Formula & Space group & System & expt. & Functional & Remark & Result \\
\hline
LaLuO$_{3}$ (11$\bar{2}$0) surface & P3m1, No. 156 & thickness t = 5.6 Å & - & PBEsol & - & electron affinity (EA) 1.46 eV \\
Ge$_{4}$Si & C2/m, No. 12 & - & - & PBE & - & unit-cell parameter a 13.37 angstrom; b lattice parameter 4.039 angstrom; lattice constant c 9.871 angstrom \\
NaNbO3 & R3c & - & NaNbO3 (Pbcm): band gap = 3.4 eV (photoconductivity) & r²SCAN & - & theoretical energy band gap 3.09 eV \\
GaMo$_{4}$S$_{8}$ (001) surface & F$\bar{4}$3m, No. 216 & thickness t = 4.8 Å & - & AM05 & doubtful: it includes the strain energy of another functional's geometry & E$_{surf}$ 0.55 J m⁻² \\
WC-type NNb (11$\bar{2}$0) surface & - & thickness t = 4.4 Å & - & PET-OMAD-S (machine-learned potential) & - & E$_{surf}$ 2.87 J m⁻² \\
Al$_{6}$NiPt$_{3}$ (11$\bar{2}$0) surface & P3m1, No. 156 & thickness t = 4.2 Å & - & PET-OMat-S (machine-learned potential) & - & E$_{surf}$ 1.38 J m⁻² \\
Al$_{4}$As$_{5}$Ga & Imm2, No. 44 & - & - & GLLB-SC & - & theoretical energy band gap 2.49 eV \\
Pt$_{3}$Se$_{4}$Te$_{2}$ & P3m1, No. 156 & - & - & LDA & - & electronic density of states near the Fermi level (within about 0.2 eV) 0.327 states/eV per atom \\
Te$_{2}$W & - & neutral W antisite on the Te site in a sheet, 36 atoms per supercell & - & r²SCAN & - & work function 3.99 eV \\
HgS$_{2}$Zn & P6$_{3}$mc, No. 186 & Ga on the Hg site, substituted fraction x = 1/8 & - & r²SCAN & - & unit-cell parameter a 3.962 angstrom; lattice constant c 13.24 angstrom; mean dopant–neighbour distance over the 4 closest atoms 2.321 angstrom; change in average atomic volume -0.418 % \\
As$_{4}$In$_{6}$PSb & Cm, No. 8 & - & - & PBEsol & - & atomic volume 28.7 Å3/atom \\
C$_{2}$NbTi & R$\bar{3}$m, No. 166 & neutral missing C atom, 28 atoms per supercell & - & r²SCAN & - & average outward displacement of the defect's nearest neighbors 0.097 angstrom; maximum change in position of a host atom 0.110 angstrom \\